{"compound": "BiPd3", "space_group": "Pmmn", "method": "HSE", "heat of formation [eV per atom]": -0.4}
{"compound": "SnCdO3", "space_group": "R3c", "method": "TM", "heat of formation [eV per atom]": -1.6}
{"compound": "Al2Zn2Sr", "space_group": "P4/mmm", "method": "GGA-PBEsol", "heat of formation [eV per atom]": -0.3}
{"compound": "VTaNb2C2", "space_group": "Cm", "method": "HSE", "heat of formation [eV per atom]": -0.6}
{"compound": "Ba2CN2Cl2", "space_group": "C2/m", "method": "r²SCAN", "heat of formation [eV per atom]": -1.8}
{"compound": "Ru2B", "space_group": "Pnnm", "method": "RPA@r²SCAN", "heat of formation [eV per atom]": 0.0}
{"compound": "RbCsSe", "space_group": "F-43m", "method": "GGA-PBEsol", "heat of formation [eV per atom]": -1.1}
{"compound": "Mg4PbTe3Se2", "space_group": "C2/m", "method": "PET-OMAD-S (machine-learned potential)", "heat of formation [eV per atom]": -0.9}
{"compound": "GaInSSe", "space_group": "R3m", "method": "r²SCAN+D3(BJ)", "heat of formation [eV per atom]": -0.7}
{"compound": "In5NiTi", "space_group": "P4/mmm", "method": "r²SCAN", "heat of formation [eV per atom]": -0.1}
{"compound": "HfYAs", "space_group": "P4/nmm", "method": "SCAN", "heat of formation [eV per atom]": -1.0}
{"compound": "Cu4PdNb", "space_group": "F-43m", "method": "GGA-PBEsol", "heat of formation [eV per atom]": -0.1}
{"compound": "AlInZr2", "space_group": "I-4m2", "method": "RPA@r²SCAN", "heat of formation [eV per atom]": -0.4}
{"compound": "AuYO2", "space_group": "R-3m", "method": "MACE-MPA-0 (machine-learned potential)", "heat of formation [eV per atom]": -2.4}
{"compound": "RuCu3Sc4", "space_group": "Im-3m", "method": "GGA-PBEsol", "heat of formation [eV per atom]": -0.3}
{"compound": "TaMoSi", "space_group": "P-62m", "method": "AM05", "heat of formation [eV per atom]": -0.6}